r²SCAN gives KNiNpS3 (No. 63) a highest spin moment in any atom-centred sphere of 3.02 μB, a mean spin splitting ⟨ΔE_s⟩ of the filled bands (topmost 1 eV) of 0.004 eV, an avg. spin splitting (CBM to CBM + 1 eV) of 0.004 eV and a ΔE (lowest non-altermagnetic order minus lowest altermagnetic order) of -13 meV per magnetic atom.

HSE06 predicts that RbRuHCl6 (P-1) has a theoretical bandgap energy of 1.66 eV.

r²SCAN + SOC predicts that CuAsO4 (No. 12) has a spin splitting of the valence band of 0.00 meV, a spin-splitting parameter α of the valence band of 0.00 eV Å, a SOC-induced conduction-band spin splitting of 0.00 meV and a spin-splitting coefficient α for conduction electrons of 0.00 eV Å.

r²SCAN+rVV10 predicts that CHKN4O (No. 14) has a stiffness coefficient c44 of 14.0 GPa, a stiffness coefficient c55 of 21.3 GPa, a stiffness coefficient c66 of 13.2 GPa, a stiffness coefficient c15 of 13.0 GPa, a stiffness coefficient c25 of 6.7 GPa and a stiffness coefficient c35 of 23.0 GPa.

r²SCAN+U gives K2MnF5·H2O (No. 11) a G-modulus of 11.1 GPa, a Young modulus of 28.3 GPa, a Poisson ratio (ν) of 0.27, a mass per unit volume of 2.79 g/cm^3, a hydrostatic bulk modulus of 14.8 GPa and an A_U of 2.9. In experiments on it, the density is 2.75 g/cm³ (flotation).

r²SCAN predicts that CuHg2BS4 (No. 82) has a stiffness coefficient c11 of 113 GPa, a stiffness coefficient c12 of 69.5 GPa, a stiffness coefficient c13 of 67.4 GPa, a stiffness coefficient c33 of 96.1 GPa, a stiffness coefficient c44 of 39.4 GPa and a stiffness coefficient c66 of 39.6 GPa.

r²SCAN predicts that Sr2PtZn3Ga4 (No. 115) has a theoretical bandgap energy of 0.00 eV.

r²SCAN predicts that MnFe2Sn3 (No. 65) has a width of the hyperbolic frequency range of 0.00 eV and an interband ε_2 averaged over 800–2500 nm of 33.